DFT results

hybrid DFT (HSE06) gives rhodium replacing hafnium (RhHf) in monoclinic hafnium oxide in P21/c (charge +2, spin 3/2, about C1 symmetry, nucleus: O with 1 Rh at 1.90 Å and 2 Hf at 2.11 to 2.17 Å, 1.9 Å from the atom with the most spin) (remark: a lower, rearranged state exists) a ¹⁷O isotropic hyperfine coupling constant of -4.54 MHz, a ¹⁷O anisotropic hfi parameter (A∥ − a)/2 of -8.67 MHz, a ¹⁷O quadrupolar coupling constant C_Q of -6.31 MHz, a η_Q of 0.40, a Voronoi spin population of the atom of 0.142 electrons and an integrated s spin density inside the atomic PAW sphere of 0.003 electrons.